First-principles data

## pyrite-type SiN$_{2}$, gold substituting for silicon, sublattice concentration 1/8
vdW-DF2 results
total magnetization of the cell: 0.999 μB
maximum atom-resolved spin moment: 0.347 μB

## ordered Mg0.5Zn0.25Cd0.25Te0.125S0.125Se0.75 (Cm)
r2SCAN results
electron effective mass m*: 0.16 m_e

## Cd2HgTe3 (Cc), (010) surface, 6.9 Å film
HSE06 results
average distance from each atom to its closest neighbor: 2.784 Å
film thickness (nucleus to nucleus): 4.977 Å
smallest interatomic separation: 2.764 Å

## Ba2La4Sb3O2 (I4/mmm), (101) surface, 9.7 Å film
HSE06 results
remark: doubtful: it includes the strain energy of another functional's geometry
surface formation energy: 0.70 J m-2

## MnFeAl$_{12}$ (Amm2, No. 38), neutral hydrogen interstitial, 28-site supercell, all Δμ = 0 relative to the elemental phases
LDA results
remark: doubtful: it includes the strain energy of another functional's geometry
formation enthalpy: 0.07 eV

## UCuAs$_{2}$ (P4/nmm, No. 129), (100) facet, 7.8 Å thick film
LDA results
total magnetic moment per atom: 0.47 μB per atom

## HfPdSi (P-62m, No. 189), (10-10) facet, 13.2 Å thick film
PBEsol results
work function Φ: 4.26 eV

## NbCuAl (I4mm, No. 107), neutral copper antisite on the niobium site, 27-site supercell, all Δμ = 0 relative to the elemental phases
r2SCAN results
formation enthalpy: 1.28 eV

## Mg$_{2}$NiAl$_{3}$ (P6$_{3}$/mmc, No. 194), calcium substituting for magnesium, 8.33% Ca-doped
MS-B86bl results
density of states within about 0.4 eV of the Fermi energy: 0.307 states/eV per atom

## Sr$_{2}$FeAs$_{2}$O$_{6}$ (C2/m, No. 12), neutral strontium vacancy defect, supercell size: 33 atoms
HISS results
total magnetization of the cell: 14 μB
maximum atom-resolved spin moment: 4.234 μB

## Na3VO3S (R3c), Nb substituting for V, 1 in 4
r2SCAN results
a-axis length: 8.582 Å
c-axis lattice parameter: 12.16 Å
average distance from the dopant site to its 3 nearest neighbors: 1.830 Å
volume change per atom: 2.145 %

## Cr$_{2}$TaNbF$_{12}$ (I4/mmm, No. 139)
r2SCAN results
remark: doubtful: the cell and its end members may not have kept one structure
E$_{mix}$ (ref. CrTaF$_{6}$ and CrNbF$_{6}$, both P4/mmm): -13.97 meV/atom